HSE predicts that the complex formed by a substitutional aluminum impurity at the zirconium site and a substitutional chlorine impurity at the oxygen site in monoclinic O2Zr (charge -1, spin 1/2, on the O site with 3 Zr at a mean 2.09 Å, about C1 symmetry, nucleus: Zr with 7 O at 2.05 to 2.30 Å, 3.29 Å from the atom with the most spin) (remark: hardly checked against measurements for such a metal; the orbital term is left out, and may be large; the isotropic part lacks core polarization) has an axial hyperfine parameter b of ⁹¹Zr (defined by A∥ = a + 2b) of -1.19 MHz.